At the DFT-PBEsol level, Mg<sub>5</sub>ZnO<sub>6</sub> (P31m) shows a largest normal-mode wavenumber at the simulation cell's Brillouin-zone center of 553.4 cm⁻¹ and an enthalpy of mixing ΔH<sub>mix</sub> from the P63mc end members ZnO and MgO of -3.562 meV atom⁻¹.
At the DFT-r2SCAN level, Ba4SrAu2S2O6 (C2/m) shows a largest normal-mode wavenumber at the simulation cell's Brillouin-zone center of 524.3 cm⁻¹.
At the rVV10 level, SrCaBr<sub>4</sub> (P2/m) shows a largest normal-mode wavenumber at the simulation cell's Brillouin-zone center of 214.0 cm⁻¹.
At the DFT-PBEsol level, Ba<sub>2</sub>BiSbO<sub>6</sub> (R-3) shows a largest normal-mode wavenumber at the simulation cell's Brillouin-zone center of 656.1 cm⁻¹.
At the PET-OMat-S (machine-learned potential) level, LaTi2Co2 (Fmmm) shows a largest normal-mode wavenumber at the simulation cell's Brillouin-zone center of 291.9 cm⁻¹.
At the DFT-r2SCAN level, silicon diselenide (I-42d) shows a largest normal-mode wavenumber at the simulation cell's Brillouin-zone center of 448.4 cm⁻¹.
At the DFT-r2SCAN level, WAlSeS<sub>3</sub> (Amm2) shows a largest normal-mode wavenumber at the simulation cell's Brillouin-zone center of 447.0 cm⁻¹.
At the HSE06+D3 level, Te<sub>4</sub>As<sub>3</sub>PCl<sub>4</sub> (P3m1) shows a largest normal-mode wavenumber at the simulation cell's Brillouin-zone center of 306.3 cm⁻¹ and an enthalpy of mixing ΔH<sub>mix</sub> from the P3m1 end members TeAsCl and TePCl of -3.718 meV atom⁻¹.
According to PET-MAD-S 1.6 (machine-learned potential), NbRh<sub>2</sub>Hg (Fmmm) has a largest normal-mode wavenumber at the simulation cell's Brillouin-zone center of 199.4 cm⁻¹.
At the PET-OMat-S (machine-learned potential) level, ScTiGe (P4/nmm) shows a largest normal-mode wavenumber at the simulation cell's Brillouin-zone center of 297.2 cm⁻¹.
At the rVV10 level, yttrium sulfide (P-3m1) shows a largest normal-mode wavenumber at the simulation cell's Brillouin-zone center of 301.4 cm⁻¹.
At the vdW-DF2 level, ZnCdOS (Cc) shows a largest normal-mode wavenumber at the simulation cell's Brillouin-zone center of 435.3 cm⁻¹ and an enthalpy of mixing ΔH<sub>mix</sub> from the I-42d end members Cd<sub>2</sub>OS and Zn<sub>2</sub>OS of 2.363 meV atom⁻¹.
At the r2SCAN+rVV10 level, FeC<sub>2</sub>N<sub>2</sub>SeS (Cm) (remark: not the ground state) shows a largest normal-mode wavenumber at the simulation cell's Brillouin-zone center of 2155 cm⁻¹, a largest on-site spin moment of 3.375 μB and an enthalpy of mixing ΔH<sub>mix</sub> from the C2/m end members FeC<sub>2</sub>N<sub>2</sub>S<sub>2</sub> and FeC<sub>2</sub>N<sub>2</sub>Se<sub>2</sub> of 2.039 meV atom⁻¹.
According to DFT-r2SCAN, Mg2BeHgZn2TeS5 (P1, No. 1) has a largest normal-mode wavenumber at the simulation cell's Brillouin-zone center of 494.8 cm⁻¹ and an enthalpy of mixing ΔH<sub>mix</sub> from the C2 end members Mg<sub>2</sub>BeHgZn<sub>2</sub>Te<sub>6</sub> and Mg<sub>2</sub>BeHgZn<sub>2</sub>S<sub>6</sub> of 11.97 meV atom⁻¹.
According to DFT-PBEsol, NaLaTe2 (R-3m) has a largest normal-mode wavenumber at the simulation cell's Brillouin-zone center of 153.6 cm⁻¹.
According to DFT-r2SCAN, InP (Cmc21) has a largest normal-mode wavenumber at the simulation cell's Brillouin-zone center of 332.1 cm⁻¹.
According to SevenNet-l3i5 (machine-learned potential), CrAu<sub>4</sub> (C2/m) ((001) in-plane biaxial strain of +3%) has a largest normal-mode wavenumber at the simulation cell's Brillouin-zone center of 143.8 cm⁻¹.
At the SevenNet-0 (machine-learned potential) level, TaNbAsP<sub>3</sub> (P1) shows a largest normal-mode wavenumber at the simulation cell's Brillouin-zone center of 326.0 cm⁻¹ and an enthalpy of mixing ΔH<sub>mix</sub> from the Cm end members TaNbAs<sub>4</sub> and TaNbP<sub>4</sub> of -17.19 meV atom⁻¹.
At the DFT (LDA) level, chalcopyrite ZnSnAs2 (I-42d) shows a largest normal-mode wavenumber at the simulation cell's Brillouin-zone center of 251.6 cm⁻¹.
According to PET-OMat-S+D3(BJ) (machine-learned potential), InGaSTe (P3m1) has a largest normal-mode wavenumber at the simulation cell's Brillouin-zone center of 263.1 cm⁻¹.
According to DFT-r2SCAN, FrCs<sub>2</sub>I<sub>3</sub>Cl<sub>6</sub> (C2/m) has a largest normal-mode wavenumber at the simulation cell's Brillouin-zone center of 262.0 cm⁻¹ and an enthalpy of mixing ΔH<sub>mix</sub> from the R-3m end members FrICl<sub>2</sub> and CsICl<sub>2</sub> of 0.222 meV atom⁻¹.
According to DFT-r2SCAN, In<sub>5</sub>SnBiSb<sub>2</sub>Te (P1) has a largest normal-mode wavenumber at the simulation cell's Brillouin-zone center of 185.8 cm⁻¹ and an enthalpy of mixing ΔH<sub>mix</sub> from the P1 end members In<sub>5</sub>SnSb<sub>3</sub>Te and In<sub>5</sub>SnBi<sub>3</sub>Te of 0.880 meV atom⁻¹.
According to DFT-HSE06, Ba<sub>3</sub>As<sub>5</sub>PN<sub>8</sub>O<sub>6</sub> (P1) has a largest normal-mode wavenumber at the simulation cell's Brillouin-zone center of 1115 cm⁻¹ and an enthalpy of mixing ΔH<sub>mix</sub> from the P-3 end members Ba<sub>3</sub>P<sub>6</sub>N<sub>8</sub>O<sub>6</sub> and Ba<sub>3</sub>As<sub>6</sub>N<sub>8</sub>O<sub>6</sub> of 0.030 meV atom⁻¹.
According to DFT-r2SCAN, SrCaCd<sub>4</sub>O<sub>6</sub> (C2) has a largest normal-mode wavenumber at the simulation cell's Brillouin-zone center of 474.5 cm⁻¹ and an enthalpy of mixing ΔH<sub>mix</sub> from the C2/m end members SrCa<sub>5</sub>O<sub>6</sub> and SrCd<sub>5</sub>O<sub>6</sub> of -6.500 meV atom⁻¹.